DFT results

We ran DFT (PBEsol) on monoclinic CaH2PbO2Br2 [Cm] (remark: without LO-TO splitting) and found that its highest zone-center phonon is 3606 cm⁻¹. When La2PdAgGe2 [P-6m2] is calculated with DFT (PBEsol) (remark: without LO-TO splitting), the highest zone-center phonon is 211 cm⁻¹.